Computed values

## rhombohedral Sb (0001)/rhombohedral Bi (0001) interface
r²SCAN+rVV10 results
interface separation energy: 0.662 J/m^2
shortest nearest-neighbor distance across the interface: 3.41 Å
contact potential difference Φ(Sb) − Φ(Bi): 0.542 eV

## orthorhombic PtSi (101)/tetragonal FePd (100) interface
r²SCAN+rVV10 results
interface separation energy: 3.42 J/m^2
shortest nearest-neighbor distance across the interface: 2.38 Å
contact potential difference Φ(PtSi) − Φ(FePd): 1.14 eV

## zinc-blende AlSb (110)/monoclinic PbTi$_{3}$O$_{7}$ (100) interface
r²SCAN+rVV10 results
interface separation energy: 0.558 J/m^2
shortest nearest-neighbor distance across the interface: 1.77 Å
interface dipole potential: 0.950 eV

## Fd-3m MgIn2S4(100) on I-42m Cu2CdSnS4(001)
r²SCAN+rVV10 results
interface separation energy: 0.418 J/m^2
shortest nearest-neighbor distance across the interface: 2.20 Å
interface dipole potential: -0.00545 eV